Q: What does r2SCAN+rVV10 give for NdS6Sm3 [P2_1/m, no. 11]?
A: The distance between the nearest samarium and sulfur atoms is 2.71 Å and the distance between the nearest neodymium and sulfur atoms is 2.90 Å.

Task: estimate the r2SCAN result for ordered Hf0.5Ti0.5Si [Pmc2_1, no. 26].
Answer: Hf 5d projected DOS at the Fermi level (states/eV per Hf atom) 0.27, Ti 3d projected DOS at the Fermi level (states/eV per Ti atom) 0.47 and Si 3p projected DOS at the Fermi level (states/eV per Si atom) 0.048

Q: What does r2SCAN give for RbSm(CO3)2 [C2/c]?
A: The stiffness matrix element C46 is 1.6 GPa.

Q: What does r2SCAN give for InO6ReSr2 [P2_1/c, no. 14]?
A: The stiffness matrix element C46 is -1.0 GPa.

Q: What does HSE06 give for NpO6RbTa [Imma, no. 74]?
A: The calculated minimum direct energy gap is 3.43 eV.

Q: What does r2SCAN+rVV10 shifted to the HSE06 gap give for C17H16BrNO3S [P-1, no. 2]?
A: The absorption threshold for vertical transitions at α = 1 μm⁻¹ is 4.14 eV, the calculated energy difference ΔE (absorption onset minus band gap) is 0.00 eV, the absorption threshold for vertical transitions at α = 10 μm⁻¹ is 4.45 eV, the direct absorption coefficient at 589 nm is 0.00 per μm and the maximum theoretical PV efficiency for a 0.5-micrometer-thick absorber (direct absorption only) is 0.0 %.

Q: What does r2SCAN+rVV10 give for Ag2Br9CaRb3 [P-3m1, no. 164]?
A: The absorptive part of the interband relative permittivity at 0.5 eV is 21, the absorptive part of the interband relative permittivity at 0.75 eV is 10, the absorptive part of the interband relative permittivity at 1 eV is 7.2, the absorptive part of the interband relative permittivity at 1.25 eV is 1.9, the absorptive part of the interband relative permittivity at 1.5 eV is 1.4 and the absorptive part of the interband relative permittivity at 2 eV is 2.6.

Task: estimate the r2SCAN result for Co2In5Ti2Zr2 [P2/m, no. 10].
Answer: distance between the nearest titanium and cobalt atoms 2.47 Å, distance between the nearest zirconium and cobalt atoms 2.66 Å, distance between the nearest cobalt and indium atoms 2.78 Å and distance between nearest indium atoms 2.93 Å

Task: estimate the r2SCAN result for BaZnAsO [P-3m1].
Answer: DOS(E_F) 0.018 per eV per atom

Q: What does r2SCAN+rVV10 give for C6H5BKN3 [P-1, no. 2]?
A: The elastic shear modulus is 4.5 GPa, the Young modulus is 11.7 GPa, the Poisson coefficient is 0.31, the mass per unit volume is 1.33 g/cm³, the bulk modulus of elasticity is 9.3 GPa and the universal elastic anisotropy index is 1.9.

Task: estimate the r2SCAN+rVV10 result for CsTl3Cl6 [P21/c].
Answer: energy above the convex hull 44 meV/atom, E_coh per atom 2.92 eV atom⁻¹, mass per unit volume 4.98 g/cm³ and formation enthalpy with spin-orbit coupling -1.305 eV atom⁻¹

Task: estimate the r2SCAN shifted to the HSE06 gap result for monoclinic CuF2 [P21/c].
Answer: n(0) 1.62, ion-clamped dielectric constant 2.62, refractive index at a wavelength of 589 nm 1.64, zero-frequency electronic birefringence Δn(0) 0.115, optical birefringence at 589 nm 0.126 and Abbe number V_d 32

Task: estimate the r2SCAN result for the 193Ir Mössbauer spectrum of IrPt6Rh5 [Immm, no. 71].
Answer: δ(Ir) relative to metallic Ir -0.23 mm/s

Task: estimate the r2SCAN result for Cu2IrNi [C2/m, no. 12].
Answer: mean atomic volume 12.0 A^3/atom

Q: What does r2SCAN give for ordered Ba0.0625Sr0.9375 [P4/mmm, no. 123]?
A: The mean atomic volume is 57.9 A^3/atom.

Task: estimate the r2SCAN result for ordered ZrAsSe0.5S0.5 [Imm2, no. 44].
Answer: DOS(E_F) 0.16 per eV per atom

Q: What does r2SCAN give for ScNi4Al [F-43m]?
A: The mean atomic volume is 12.6 A^3/atom.

Q: What does r2SCAN give for CuScZn [Amm2, no. 38]?
A: The compression modulus is 104 GPa.

Q: What does r2SCAN give for Ba2CuRhZn6 [Fm-3m, no. 225]?
A: The reflectivity at 450 nm is 59 %, the reflectivity at 550 nm is 45 %, the reflectivity at 633 nm is 44 % and the reflectivity at 650 nm is 45 %.

Q: What does r2SCAN+U shifted to the HSE06 gap give for Mg6CoVO8 [P4/mmm]?
A: The n(0) is 1.84, the ion-clamped dielectric constant is 3.37, the refractive index at a wavelength of 589 nm is 1.93, the zero-frequency electronic birefringence Δn(0) is 0.067, the optical birefringence at 589 nm is 0.246 and the absorption threshold for vertical transitions at α = 1 μm⁻¹ is 2.47 eV.

Q: What does r2SCAN give for O4Rb2SmTb [P2/m, no. 10]?
A: The m* of holes at 5° from the a-axis is 2.0 m₀, the effective mass of holes in the b direction is 2.1 m₀ and the m_h at 5° to the (001) plane normal is 3.9 m₀.

Q: What does r2SCAN give for MnPa2Se6 [P21/c]?
A: The mean net atomic charge of Mn from Bader analysis is 1.13 e, the mean net atomic charge of Pa from Bader analysis is 2.15 e and the mean net atomic charge of Se from Bader analysis is -0.90 e.

Q: What does r2SCAN+U give for Sr4VMoO8 [C2/m]?
A: The compression modulus is 134 GPa.

Q: What does r2SCAN give for Ca2PdPt3Sn4 [P-4m2, no. 115]?
A: The N(E_F) with SOC is 0.42 per eV per atom.

Task: estimate the HSE06 result for Cs2F4OTe [Cmcm, no. 63].
Answer: calculated minimum direct energy gap 6.69 eV, calculated energy gap including spin-orbit interaction 6.57 eV and calculated minimum vertical band gap in the presence of SOC 6.60 eV

Q: What does r2SCAN give for Cu3La2NiSn4 [P-4m2, no. 115]?
A: The mean net atomic charge of La from Bader analysis is 1.52 e, the mean net atomic charge of Ni from Bader analysis is -0.53 e, the mean net atomic charge of Cu from Bader analysis is -0.45 e and the mean net atomic charge of Sn from Bader analysis is -0.29 e.

Q: What does r2SCAN give for CoIrPd [Pmmn, no. 59]?
A: The free-carrier plasma frequency is 4.91 eV, the Fermi velocity v_F (rms) is 3.77 ×10⁵ m/s, the interconnect figure of merit ρλ is 8.65 ×10⁻¹⁶ Ω m², the smallest principal plasma frequency is 4.16 eV, the largest intraband plasma frequency is 5.99 eV and the resistivity × MFP along the best axis is 5.67 ×10⁻¹⁶ Ω m².

Q: What does r2SCAN+rVV10 give for C12H8Cl2N4Ni [P2_1/c, no. 14]?
A: The calculated minimum direct energy gap is 2.32 eV.

Q: What does r2SCAN give for ordered Sr0.5Ca0.5Sn3 [P-6m2, no. 187]?
A: The number of electrons in occupied 5s states per Sn atom is 1.7, the occupied Sn 5s band centre relative to E_F is -6.84 eV, the number of electrons in occupied 5p states per Sn atom is 2.7 and the occupied Sn 5p band centre relative to E_F is -2.84 eV.

Task: estimate the r2SCAN result for AlFeMnS4 [P4_122, no. 91].
Answer: distance between the nearest manganese and sulfur atoms 2.34 Å, distance between the nearest aluminum and sulfur atoms 2.41 Å and distance between the nearest iron and sulfur atoms 2.44 Å

Task: estimate the r2SCAN result for CeMg2P2 [P-3m1].
Answer: net magnetic moment μ 0.00 μ_B/atom

Task: estimate the r2SCAN result for Cs2Pu3RuO12 [C2/m].
Answer: distance between the nearest ruthenium and oxygen atoms 1.90 Å, distance between the nearest plutonium and oxygen atoms 1.95 Å and distance between the nearest cesium and oxygen atoms 3.31 Å